Computed values

thermal ALD of Ti5Si3 on Si/Ti-terminated Ti5Si3(0001) from Ti(N(CH3)2)2Cl2, then SiH3CH3, doses: 10 Pa for 2 s then 100 Pa for 10 s, with 5 s purges by a mean-field microkinetic model on rev-vdW-DF2 (worse than guessing on published processes) (remark: this model missed its lab check; growth from the precursor alone may be false; the model has no sink for the precursor's carbon, so any that stays limits growth; saturation is unsure, as dense layers rebuild the surface; no growth of Ti5Si3, with solid TiC favoured; that may be false, as this functional puts deposition too far uphill) => net Si loading per cycle at T = 100 °C 0.00 atoms/nm², net Ti loading per cycle at T = 100 °C 0.00 atoms/nm², net Si loading per cycle at T = 200 °C 0.023 atoms/nm², net Ti loading per cycle at T = 200 °C 0.013 atoms/nm²